[r2SCAN meta-GGA] orthorhombic Al4CuPtY2 [Amm2, #38]: crystal density = 6.104 g/cm³, ⟨dNN⟩ = 2.623 Å, cell length a = 6.830 Å, b-axis length = 4.224 Å, unit cell dimension c = 10.27 Å, average of the 13 shortest interatomic distances from the Y site = 3.163 Å
[HSE06 hybrid DFT] tetragonal Cs2HRbTe [P4/mmm, #123]: crystal density = 3.994 g/cm³, ⟨dNN⟩ = 3.149 Å, cell length a = 5.900 Å, unit cell dimension c = 5.731 Å, average of the 2 shortest interatomic distances from the Cs site = 2.950 Å
[DFT (PBEsol)] tetragonal AgPd2V [P4/mmm, #123]: crystal density = 10.57 g/cm³, ⟨dNN⟩ = 2.658 Å, cell length a = 2.751 Å, unit cell dimension c = 7.713 Å, average of the 12 shortest interatomic distances from the Ag site = 2.822 Å
[r2SCAN meta-GGA] Li3PSSe3 [Cm]: crystal density = 3.012 g/cm³, ⟨dNN⟩ = 2.266 Å, cell length a = 8.246 Å, b-axis length = 8.268 Å, unit cell dimension c = 6.582 Å, lattice angle β of the conventional cell = 128.0 degrees
[r2SCAN meta-GGA] TiMoNiAl [F-43m]: crystal density = 6.824 g/cm³, ⟨dNN⟩ = 2.627 Å, cell length a = 6.068 Å, average of the 8 shortest interatomic distances from the Mo site = 2.627 Å
[r2SCAN meta-GGA] tetragonal CLiNiRh2 [P4/mmm, #123]: crystal density = 7.922 g/cm³, ⟨dNN⟩ = 2.089 Å, cell length a = 3.998 Å, unit cell dimension c = 3.717 Å, average of the 12 shortest interatomic distances from the Li site = 2.762 Å
[r2SCAN meta-GGA] Zn2AlNO2 [Cmc21]: crystal density = 5.003 g/cm³, ⟨dNN⟩ = 1.863 Å, cell length a = 9.462 Å, b-axis length = 5.531 Å, unit cell dimension c = 5.169 Å, average of the 4 shortest interatomic distances from the Al site = 1.828 Å
[r2SCAN meta-GGA] tetragonal AgCd5 [P4/mmm, #123]: crystal density = 8.981 g/cm³, ⟨dNN⟩ = 3.027 Å, cell length a = 3.086 Å, unit cell dimension c = 13.01 Å, average of the 12 shortest interatomic distances from the Cd site = 3.095 Å
[HSE06 hybrid DFT] monoclinic Ag2CdSe2SiTe2 [C2, #5]: crystal density = 5.566 g/cm³, ⟨dNN⟩ = 2.500 Å, cell length a = 13.75 Å, b-axis length = 6.083 Å, unit cell dimension c = 6.053 Å, lattice angle β of the conventional cell = 115.0 degrees
[DFT (PBEsol)] InSn [Fddd]: crystal density = 7.428 g/cm³, ⟨dNN⟩ = 3.279 Å, mean nearest-neighbour (NN) distance of tin for a coordination number of 12 = 3.337 Å
[r2SCAN meta-GGA] monoclinic CsHfLi2RbSe4 [P2, #3]: crystal density = 4.295 g/cm³, ⟨dNN⟩ = 2.799 Å, cell length a = 6.333 Å, b-axis length = 6.305 Å, unit cell dimension c = 7.635 Å, lattice angle β of the conventional cell = 112.8 degrees
[r2SCAN meta-GGA] tetragonal NbPt2 [I4/mmm, #139]: crystal density = 16.46 g/cm³, ⟨dNN⟩ = 2.750 Å, cell length a = 3.399 Å, unit cell dimension c = 8.438 Å, average of the 10 shortest interatomic distances from the Nb site = 2.783 Å